amorphous MgSiO3, reaction Si-O + H2 → Si-H + H-O of one molecule with one Si-O bond, at one 1.56 Å bond picked for a low transition state, with the attacked Si bonded to 4 O, and the leaving O to 1 Si and 1 Mg at an angle of 144° to the bond, with the molecule beside it, before it reacts / r²SCAN+rVV10 (remark: a learned potential made the glass) / Bader charge of the attacked Si 3.24 e / Bader charge of the leaving O -1.60 e / Bader charge of the molecule's attacking H -0.04 e / Bader charge of the transferred H 0.03 e
amorphous SiOCN containing 11 atomic percent hydrogen (modeled as Si40O40N18C10H14), reaction Si-C + CH3OH → Si-OCH3 + H-C of one molecule with one Si-C bond, at one 1.91 Å bond picked for a low transition state, with the attacked Si bonded to 1 O and 3 C, and the leaving C to 4 Si at angles of 106°, 107° and 122° to the bond, in the product / r²SCAN+rVV10 (remark: the glass is a bond-switching model) / Bader charge of the attacked Si 2.95 e / Bader charge of the leaving C -2.22 e / Bader charge of the molecule's O -1.38 e / Bader charge of the transferred H 0.07 e
BSG dielectric containing four boron atoms per 15 silicon atoms (represented by Si30B8O72), reaction Si-O + HCl → Si-Cl + H-O of one molecule with one Si-O bond, transition state for attack on a representative 1.61 Å Si–O bond, attacked Si coordinated by 4 O, leaving O by 2 Si at 144° to that bond / r²SCAN+rVV10 (remark: the glass is a bond-switching model) / Bader charge of the attacked Si 3.20 e / Bader charge of the leaving O -1.49 e / Bader charge of the molecule's Cl -0.75 e / Bader charge of the transferred H 0.66 e
a-SiC:H with 42 at.% H (modeled as Si40C44H60), reaction Si-Si + H2S → Si-SH + H-Si of one molecule with one Si-Si bond, at one 2.31 Å bond picked as typical, with the attacked Si bonded to 1 H, 2 C and 1 Si, and the leaving Si to 2 C and 2 Si at angles of 103°, 113° and 114° to the bond, with the molecule beside it, before it reacts / r²SCAN+rVV10 (remark: the glass is a bond-switching model) / Bader charge of the attacked Si 2.00 e / Bader charge of the leaving Si 1.64 e / Bader charge of the molecule's S 0.08 e / Bader charge of the transferred H -0.03 e